Simulation summary

formula & space group & theory & result \\
\hline
As$_{4}$Fe$_{2}$Hf$_{2}$Pd$_{2}$Zr & Pm & DFT-r2SCAN & electrons per atom (filled shells, Hf 5d) 3.1; band centre from the Fermi level (filled shells, Hf 5d) -3.18 eV; electrons per atom (filled shells, Zr 4d) 3.1; band centre from the Fermi level (filled shells, Zr 4d) -2.96 eV; electrons per atom (filled shells, Fe 3d) 6.8; band centre from the Fermi level (filled shells, Fe 3d) -2.74 eV \\
AuBaSb & P$\bar{6}$m2 & r²SCAN+rVV10 & electrons per atom (filled shells, Ba 5p) 6.0; band centre from the Fermi level (filled shells, Ba 5p) -14.17 eV; electrons per atom (filled shells, Au 5d) 9.8; band centre from the Fermi level (filled shells, Au 5d) -5.06 eV; electrons per atom (filled shells, Sb 5s) 1.8; band centre from the Fermi level (filled shells, Sb 5s) -9.67 eV \\
AuBIr & Fddd & DFT-r2SCAN & electrons per atom (filled shells, Ir 5d) 7.9; band centre from the Fermi level (filled shells, Ir 5d) -3.90 eV; electrons per atom (filled shells, Au 5d) 9.6; band centre from the Fermi level (filled shells, Au 5d) -4.78 eV; electrons per atom (filled shells, B 2p) 2.6; band centre from the Fermi level (filled shells, B 2p) -5.34 eV \\
Ba2InAl7 & P-4m2 & DFT-r2SCAN & electrons per atom (filled shells, Al 3p) 2.4; band centre from the Fermi level (filled shells, Al 3p) -2.93 eV \\
Heusler DyPd2Sn & - & DFT-r2SCAN & electrons per atom (filled shells, Dy 5d) 2.1; band centre from the Fermi level (filled shells, Dy 5d) -2.95 eV; electrons per atom (filled shells, Pd 4d) 9.3; band centre from the Fermi level (filled shells, Pd 4d) -3.26 eV; electrons per atom (filled shells, Sn 5s) 1.3; band centre from the Fermi level (filled shells, Sn 5s) -7.91 eV \\
Ni$_{9}$S$_{8}$ & Fm$\bar{3}$m & DFT-r2SCAN & electrons per atom (filled shells, Ni 3d) 8.7; band centre from the Fermi level (filled shells, Ni 3d) -2.50 eV; electrons per atom (filled shells, S 3p) 4.6; band centre from the Fermi level (filled shells, S 3p) -5.13 eV \\
Rb$_{2}$SSe$_{2}$Sn & P$\bar{1}$ & r²SCAN+rVV10 & electrons per atom (filled shells, Rb 4p) 6.0; band centre from the valence band top (filled shells, Rb 4p) -10.04 eV; electrons per atom (filled shells, Sn 5s) 1.2; band centre from the valence band top (filled shells, Sn 5s) -7.65 eV; electrons per atom (filled shells, Sn 5p) 2.1; electrons per atom (filled shells, Se 4p) 4.9 \\
AlPt$_{3}$Zn$_{2}$Zr$_{3}$ & Amm2 & DFT-r2SCAN & electrons per atom (filled shells, Al 3p) 2.4; band centre from the Fermi level (filled shells, Al 3p) -3.35 eV \\
GaAlBi2 & I-42d & r²SCAN+rVV10 & electrons per atom (filled shells, Bi 6p) 3.4; band centre from the Fermi level (filled shells, Bi 6p) -2.88 eV \\
Sc5Zn2Bi & I4/mcm & DFT-r2SCAN & electrons per atom (filled shells, Sc 3d) 2.0; band centre from the Fermi level (filled shells, Sc 3d) -1.42 eV; electrons per atom (filled shells, Zn 3d) 9.9; band centre from the Fermi level (filled shells, Zn 3d) -7.29 eV; electrons per atom (filled shells, Bi 6s) 1.7; band centre from the Fermi level (filled shells, Bi 6s) -11.78 eV \\
InSbSe$_{2}$ & R$\bar{3}$m & r²SCAN+rVV10 & electrons per atom (filled shells, In 5s) 1.7; band centre from the Fermi level (filled shells, In 5s) -4.04 eV; electrons per atom (filled shells, In 5p) 1.2; electrons per atom (filled shells, Sb 5s) 1.9; band centre from the Fermi level (filled shells, Sb 5s) -9.06 eV; electrons per atom (filled shells, Sb 5p) 2.5 \\
CuPd$_{2}$Sr$_{3}$ & Pnma & DFT-r2SCAN & electrons per atom (filled shells, Pd 4d) 9.7; band centre from the Fermi level (filled shells, Pd 4d) -2.73 eV; electrons per atom (filled shells, Cu 3d) 9.9; band centre from the Fermi level (filled shells, Cu 3d) -2.82 eV \\
In$_{4}$Mg$_{3}$Pd$_{2}$ & C2/m & DFT-r2SCAN & electrons per atom (filled shells, Pd 4d) 9.4; band centre from the Fermi level (filled shells, Pd 4d) -3.42 eV; electrons per atom (filled shells, In 5s) 1.3; band centre from the Fermi level (filled shells, In 5s) -5.64 eV; electrons per atom (filled shells, In 5p) 2.4; band centre from the Fermi level (filled shells, In 5p) -2.84 eV \\
Bi$_{2}$CeO$_{4}$Te & P4/mmm & r²SCAN+U & electrons per atom (filled shells, Ce 5d) 1.3; band centre from the Fermi level (filled shells, Ce 5d) -4.95 eV; electrons per atom (filled shells, Ce 4f) 0.8; band centre from the Fermi level (filled shells, Ce 4f) -3.08 eV; electrons per atom (filled shells, Bi 6s) 1.8; band centre from the Fermi level (filled shells, Bi 6s) -10.18 eV \\
Br$_{6}$Cs$_{2}$KTl$_{3}$ & C2/m & r²SCAN+rVV10 & electrons per atom (filled shells, Tl 6p) 0.8; electrons per atom (filled shells, Br 4p) 5.6; band centre from the valence band top (filled shells, Br 4p) -1.29 eV \\
In$_{5}$SnY$_{6}$ & Immm & DFT-r2SCAN & electrons per atom (filled shells, Y 4d) 2.1; band centre from the Fermi level (filled shells, Y 4d) -2.15 eV; electrons per atom (filled shells, In 5s) 1.2; band centre from the Fermi level (filled shells, In 5s) -5.96 eV; electrons per atom (filled shells, In 5p) 2.2; band centre from the Fermi level (filled shells, In 5p) -2.36 eV \\
Zr2CoCuSn2 & P3m1 & DFT-r2SCAN & electrons per atom (filled shells, Sn 5s) 1.3; band centre from the Fermi level (filled shells, Sn 5s) -8.49 eV; electrons per atom (filled shells, Sn 5p) 3.2; band centre from the Fermi level (filled shells, Sn 5p) -3.32 eV \\
BiY & P6$_{3}$/mmc & r²SCAN+rVV10 & electrons per atom (filled shells, Y 4d) 1.9; electrons per atom (filled shells, Bi 6s) 1.6; band centre from the Fermi level (filled shells, Bi 6s) -10.80 eV; electrons per atom (filled shells, Bi 6p) 3.9; band centre from the Fermi level (filled shells, Bi 6p) -2.28 eV \\
BaPt$_{4}$Sb$_{6}$ & C2/c & r²SCAN+rVV10 & electrons per atom (filled shells, Sb 5p) 3.4; band centre from the valence band top (filled shells, Sb 5p) -3.52 eV \\
BiIn$_{2}$O$_{6}$Sr & R3 & DFT-r2SCAN & electrons per atom (filled shells, In 5p) 0.7; band centre from the valence band top (filled shells, In 5p) -3.59 eV; electrons per atom (filled shells, O 2p) 5.0; band centre from the valence band top (filled shells, O 2p) -2.57 eV \\
O$_{5}$Pu$_{2}$S$_{2}$Ti$_{2}$ & I4/mmm & DFT-r2SCAN & electrons per atom (filled shells, Pu 6d) 1.4; band centre from the Fermi level (filled shells, Pu 6d) -4.48 eV; electrons per atom (filled shells, Pu 5f) 5.2; band centre from the Fermi level (filled shells, Pu 5f) -1.14 eV; electrons per atom (filled shells, Ti 3d) 2.0; band centre from the Fermi level (filled shells, Ti 3d) -5.85 eV \\
IrPtRh$_{14}$ & Amm2 & DFT-r2SCAN & electrons per atom (filled shells, Rh 4d) 8.1; band centre from the Fermi level (filled shells, Rh 4d) -3.15 eV; electrons per atom (filled shells, Ir 5d) 7.8; band centre from the Fermi level (filled shells, Ir 5d) -3.66 eV; electrons per atom (filled shells, Pt 5d) 8.8; band centre from the Fermi level (filled shells, Pt 5d) -4.21 eV \\
Ge$_{2}$Nb$_{3}$Ru$_{3}$Si & P31m & DFT-r2SCAN & electrons per atom (filled shells, Ge 4p) 2.9; band centre from the Fermi level (filled shells, Ge 4p) -3.99 eV; electrons per atom (filled shells, Si 3p) 2.7; band centre from the Fermi level (filled shells, Si 3p) -4.33 eV \\
Ca$_{6}$HNSn$_{2}$ & Fm$\bar{3}$m & DFT-r2SCAN & electrons per atom (filled shells, Sn 5s) 1.7; band centre from the valence band top (filled shells, Sn 5s) -6.61 eV; electrons per atom (filled shells, Sn 5p) 4.5; band centre from the valence band top (filled shells, Sn 5p) -1.14 eV; electrons per atom (filled shells, N 2p) 4.9; band centre from the valence band top (filled shells, N 2p) -2.61 eV \\